formula & system & functional & remark & result \\
\hline
RuCp2 adsorbed on Ge(100)-(2×1), with one OH and one H on each dimer, and every OH on the same side of the row & coverage 0.78 per nm², intact & rev-vdW-DF2//r2SCAN+rVV10 & not checked against measurements & adsorption energy, defined as E(adsorbate/surface) − E(surface) − E(free adsorbate) -0.63 eV \\
EtSH adsorbed on α-quartz SiO2(0001) with 9.7 geminal silanols per nm² & coverage 0.70 per nm², intact & r2SCAN+rVV10 & this method missed its lab check & adsorption energy, defined as E(adsorbate/surface) − E(surface) − E(free adsorbate) -0.44 eV \\
SiMe3F adsorbed on fluorinated α-Al2O3(0001), with 15.3 bridging F per nm² & coverage 0.73 per nm², intact & r2SCAN+rVV10 & not checked against measurements & adsorption energy, defined as E(adsorbate/surface) − E(surface) − E(free adsorbate) -0.33 eV \\
XeF2 on a Si(100)-(2×1) slab whose dimer atoms each carry one Cl & coverage 0.85 per nm², intact & rev-vdW-DF2//r2SCAN+rVV10 & not checked against measurements; at best metastable, as a reacted form is lower in r2SCAN+rVV10 & adsorption energy, defined as E(adsorbate/surface) − E(surface) − E(free adsorbate) -0.19 eV \\
atomic N on the unpassivated (-111) facet of m-HfO2 & coverage 0.76 per nm² & rev-vdW-DF2//r2SCAN+rVV10 & not checked against measurements; a bond of the surface opens & adsorption energy, defined as E(adsorbate/surface) − E(surface) − E(free adsorbate) -2.31 eV; energy of adsorption from half an isolated N2 molecule 2.84 eV \\
Ru(dmpd)2 adsorbed on Ru(0001) precovered with 7.5 O per nm² & 1.59 nm² cell, dmpd: 2,4-dimethylpentadienyl & r2SCAN+rVV10//rev-vdW-DF2 & the same calculation in rev-vdW-DF2 missed its lab check on clean surfaces & energy of adsorption (negative = exothermic) -1.44 eV; change in adsorption energy relative to the clean surface (positive = weaker binding) 0.09 eV \\
TaCl5 adsorbate on TiN(111) with a mixed O/O-H termination (2:1) that completely fills the next-layer N sites & coverage 1.08 per nm², intact & vdW-DF2 & not checked against measurements; an idealized termination; a bond of the surface opens & adsorption energy, defined as E(adsorbate/surface) − E(surface) − E(free adsorbate) -1.61 eV \\
MoCl4* on O-precovered Mo(110), 10.7 O nm⁻² & 1.12 nm² cell & r2SCAN+rVV10//rev-vdW-DF2 & the same calculation in rev-vdW-DF2 missed its lab check on clean surfaces; it may split as it lands; a ligand has nearly left the adsorbed molecule; the layer has a lower arrangement that the search missed & energy of adsorption (negative = exothermic) -2.99 eV \\
C2H4 adsorbed at the fluorinated (10-10) face of wurtzite ZnO, 11.9 F per square nanometre & coverage 0.75 per nm², intact & ωB97M-V//r2SCAN+rVV10 & not checked against measurements; the surface is metastable, as it has a lower form; a bond of the surface opens & adsorption energy, defined as E(adsorbate/surface) − E(surface) − E(free adsorbate) -0.64 eV \\
IrH(PF3)4* on P-precovered Ir(111), 5.0 P nm⁻² & 1.61 nm² cell & rev-vdW-DF2 & this method missed its lab check on clean surfaces & energy of adsorption (negative = exothermic) -0.57 eV \\
Si-terminated MoSi2(10-11) slab (hexagonal bulk structure) with SiCl3OH adsorbed & - & r2SCAN+rVV10//rev-vdW-DF2 & the same calculation in rev-vdW-DF2 missed its lab check & energy of adsorption (negative = exothermic) -0.57 eV; formation energy relative to H2O(g), SiH4(g), HCl(g) and H2(g) -4.05 eV \\
adsorbed C2H4 on Cu(111) & - & rev-vdW-DF2 & this method missed its lab check & energy of adsorption (negative = exothermic) -0.43 eV; ΔEf [CH4(g)/H2(g) reference] 1.93 eV \\
Nb(N(CH3)2)5/NbSi2(10-12) (Si-terminated) & - & optB88-vdW//rev-vdW-DF2 & the same calculation in rev-vdW-DF2 missed its lab check & energy of adsorption (negative = exothermic) -1.18 eV; formation energy relative to Nb(s), CH4(g), NH3(g) and H2(g) 7.34 eV \\
atomic O adsorbed on hydroxylated β-Ga2O3(010), with 5.8 terminal OH and 5.8 bridging OH per nm² & coverage 0.73 per nm² & r2SCAN+rVV10 & not checked against measurements; at best metastable, as a reacted form is lower in r2SCAN+rVV10; a bond of the surface opens & adsorption energy, defined as E(adsorbate/surface) − E(surface) − E(free adsorbate) -1.74 eV; energy of adsorption from half an isolated O2 molecule 1.09 eV \\
MgCp2 adsorbed on hydroxylated anatase TiO2(001), with 4.7 terminal OH per nm² & coverage 0.78 per nm², intact & HSE06-D3//r2SCAN+rVV10 & not checked against measurements; partly dissociated, with a bond stretched by over 18%; the real surface's reconstruction is left out & adsorption energy, defined as E(adsorbate/surface) − E(surface) − E(free adsorbate) -0.82 eV \\
CH4 adsorbed on β-Si3N4(0001) with 6.0 F and 6.0 NH per nm² & coverage 0.67 per nm², intact & HSE06-D3//r2SCAN+rVV10 & not checked against measurements & adsorption energy, defined as E(adsorbate/surface) − E(surface) − E(free adsorbate) -0.18 eV \\